| formula | functional | remark | thermochemical threshold energy at 0 K [eV] |
|---|---|---|---|
| the gas-phase dissociative ionization e⁻ + SiHFCl → SiHF + Cl⁺ + 2 e⁻ | CCSD(T)//ωB97X-D3(BJ) | not checked against measurements | 16.22 |
| gas-phase dissociative electron attachment e⁻ + SeH(OtBu) → Se(OtBu)⁻ + H | ωB97M-V//ωB97X-D3(BJ) | not checked against measurements | 1.12 |